Calculated properties

HSE06 ΔSCF on r2SCAN+rVV10 geometries run on clean amorphous InGaZnO4 surface, F atom (bonded to Si) of intact adsorbed SiF4, coverage 0.86 per nm² (remark: its lab check passed, but had no case like this; one small patch, and a learned potential made the glass) finished: core-level F 1s binding energy (from the vacuum level of the adsorbate-free surface, calibrated to one measured line) = 690.92 eV